Computed values

1. As1 Au4 F1 (space group P-43m): GGA-PBE electron effective mass m* 0.12 mₑ